Simulation summary

crystal & symmetry & theory & result \\
\hline
Na2Tl3PuO6 & C2/m & r²SCAN & sizes of spin moments (with spin-orbit coupling, Pu) 1.08 μB \\
Rb$_2$CdNp$_3$S$_8$ & #8 & r2SCAN+rVV10 & sizes of spin moments (with spin-orbit coupling, Np) 2.76 μB \\
NiPd$_{14}$Sb & #38 & r²SCAN & sizes of spin moments (with spin-orbit coupling, Ni) 1.07 μB; net spin moment (with spin-orbit coupling) 3.33 μB per formula unit \\
Hf2ZrCo4Si4 & Immm & r²SCAN & sizes of spin moments (with spin-orbit coupling, Co) 0.59 μB; net spin moment (with spin-orbit coupling) 1.97 μB per formula unit \\